Computed values

harmonic transition-state theory on r2SCAN+rVV10//rev-vdW-DF2 predicts that zinc-assisted abstraction MoOCl₃* + Zn* → MoOCl₂* + ZnCl* on Mo(110) precovered with 14.3 Zn per nm² (cell cross-section 1.12 nm^2) (remark: the same calculation in rev-vdW-DF2 missed its lab check on clean surfaces' barriers; a lower minimum lies just before the saddle; may be too fast, as any rise to the separated fragments isn't counted) has a log10 of the forward rate constant in s⁻¹ at 200 °C, per site at unit coverages of 13.0, a log10 of the forward rate constant in s⁻¹ at 300 °C, per site at unit coverages of 13.1 and a log10 of the forward rate constant in s⁻¹ at 400 °C, per site at unit coverages of 13.1.
PBEsol on HSE06 geometries gives Hf-site Lu neighboring Hf-site W in m-hafnium dioxide (charge -1, spin 1, about C1 symmetry, nucleus: O with 2 Hf at 2.04 to 2.10 Å and 1 W at 2.07 Å, 2.07 Å from the atom with the most spin) an a_iso(¹⁷O) of 3.06 MHz, a ¹⁷O dipolar hyperfine coupling T (A∥ = a_iso + 2T) of -2.67 MHz, an electric quadrupole interaction constant eQV_zz/h of O-17 of -2.74 MHz and a ∫(ρ↑ − ρ↓) dV over the atom's Voronoi cell of 0.089 electrons.
r2SCAN on r2SCAN+rVV10 geometries predicts that the reaction Si-O + HBr → Si-Br + H-O of one molecule with one Si-O bond in amorphous SiO2 of ordinary density, built by bond switching (at the bond with the lowest transition state found) (remark: barely checked against measurements; the glass is a bond-switching model; probably about 0.2 eV too low, to judge by coupled cluster on molecules; the attacked bond doesn't fully break) has an activation energy E_a from the lowest-energy pre-reaction state at the bond of 0.44 eV.
RPBE at r2SCAN's lattice gives a B self-interstitial in c-boron nitride (charge +1, D2d symmetry, local vibrational mode: the 2nd highest of 2, degenerate) a harmonic vibrational frequency of 1399 cm^-1.